Simulation summary

| crystal | space group | case | functional | remark | E_f [eV/atom] |
|---|---|---|---|---|---|
| AgBi3O4Br2 | Amm2 | - | hybrid DFT (HSE06) | doubtful: it includes the strain energy of another functional's geometry | -1.00 |
| Ti2GaN | R3m | - | hybrid DFT (HSE06) | doubtful: it includes the strain energy of another functional's geometry | -1.27 |
| ZrGa2Al3 | C2/c | - | r2SCAN+SOC | - | -0.29 |
| Na2PdCl6 | R-3 | sheet, 1 layer | r2SCAN+D3(BJ) | - | -1.24 |